DFT results

According to PBEsol ΔSCF on r²SCAN+rVV10 geometries, a C atom (in C3H7AlO; bonded to 3 H and C; one of 2 alike) of the adsorbed product of the step O-AlMe(OiPr)* + H → O-Al(OiPr)* + CH4 (earlier: AlMe2(OiPr) monomer binds at O-H and loses Me as CH4) on α-cristobalite SiO2(101) with 4.9 single silanols per nm² (coverage 0.61 per nm²) (remark: its lab check passed, but had no case like this; the product may have lower forms) has a BE(C 1s) relative to E_vac of the surface prior to adsorption (single-line experimental calibration) of 289.93 eV.